First-principles data

According to r2SCAN, AgLaCa2F8 [#139] has a shear modulus μ of 32 GPa and a Young's modulus of 85 GPa. At the r2SCAN+rVV10 level, Bi4ZnPr2 [#115] shows a D_calc of 9.46 g/cm³, a formation energy ΔEcp relative to the most competing phases of 0 meV atom⁻¹ and a N(EF) of 0.30 per eV per atom.